{"compound": "La5Ni2Si3", "space_group": "P21/m", "method": "r²SCAN", "remark": "the magnetic order is undecided", "total magnetic moment per atom [μB/atom]": 0.07}
{"compound": "La8Gd8Al16O47", "space_group": "Pm, #6", "method": "r²SCAN", "remark": "the magnetic order is undecided", "highest magnetic moment on any atom [μ_B]": 6.91, "net magnetization [T]": 0.77, "energy gain of the FM state over the most stable alternative spin configuration [meV per magnetic atom]": 0.0}
{"compound": "ZrCuSiAs-type LaZnAsO", "method": "r²SCAN+rVV10", "bulk elastic modulus [GPa]": 79}
{"compound": "τ1-Fe3Al3Si2(10-1) slab", "method": "RPBE", "Ead of N using RPBE [eV]": -0.45}
{"compound": "LiB6C", "space_group": "Cmce, #64", "method": "r²SCAN", "ρ_calc [g/cc]": 2.54, "decomposition energy ΔEd (compound minus competing phases) [meV/atom]": 11, "cohesive energy [eV per atom]": 6.06}
{"compound": "Ni7PdSi8", "space_group": "P-1", "system": "(010) surface, no spin", "method": "r²SCAN", "surface energy per unit area [J m⁻²]": 1.81}
{"compound": "Ca3Cu2O4Cl2", "space_group": "I4/mmm, #139", "method": "r²SCAN+rVV10", "ρ_calc [g/cc]": 4.09, "decomposition energy ΔEd (compound minus competing phases) [meV/atom]": -6, "cohesive energy [eV per atom]": 4.92}
{"compound": "MoSeS", "space_group": "P3m1, #156", "method": "r²SCAN+rVV10", "total magnetic moment per atom [μB/atom]": 0.00}
{"compound": "CuAl3PN5(131) slab", "space_group": "C2221, #20", "method": "r²SCAN", "remark": "may be polar", "surface energy per unit area [J m⁻²]": 2.62}
{"compound": "AgAuSe", "space_group": "P21/m, #11", "method": "HSE06", "calculated direct gap Eg^dir [eV]": 1.20, "calculated band gap with SOC [eV]": 0.12}
{"compound": "Ta2O5", "space_group": "C2/m, #12", "system": "Cu_i", "method": "the study of a defect (r²SCAN, against HSE06's band edges)", "E_form (mid-gap Fermi level, growth conditions favoring the defect) [eV]": 1.88, "mid-gap formation enthalpy ΔHf of the Cu interstitial (Δμ_Cu = 0 relative to the element) [eV]": -0.04}
{"compound": "GdIn12Al3F24", "space_group": "Fmmm, #69", "method": "HSEsol", "mean atomic volume [Å³ per atom]": 18.9}
{"compound": "ScIn2TaO6", "space_group": "P312, #149", "method": "r²SCAN", "bulk elastic modulus [GPa]": 101}
{"compound": "CaN9", "space_group": "P-1, #2", "method": "r²SCAN", "modulus of rigidity [GPa]": 6, "Young's modulus E [GPa]": 18}
{"compound": "SrNiO2(10-10) slab", "space_group": "R-3, #148", "system": "without spin polarization", "method": "r²SCAN", "remark": "perhaps lowered by a distortion", "surface energy per unit area [J m⁻²]": 0.86}
{"compound": "KBa2AsO", "space_group": "Pnma, #62", "method": "r²SCAN+rVV10", "formation energy from the elements [eV per atom]": -1.71}